Computed values

| Crystal | Case | Functional | Remark | ΔE, separated reactants → adsorbed products [eV] | Reaction energy to the fully separated products, referenced to the separated reactants [eV] | ΔE, separated reactants → separated products, annealed surface [eV] | Energy of desorption of the volatile product [eV] |
|---|---|---|---|---|---|---|---|
| amorphous HfO2 with 6.7 F per nm² | reaction Mo(CO)6 → Mo(CO)5* + CO, 1.19 nm² cell | optB88-vdW//r2SCAN+rVV10 | not checked against measurements; one patch of a glass that a learned potential made; the slab has a lower form | 0.04 | 0.49 | 0.38 | 0.45 |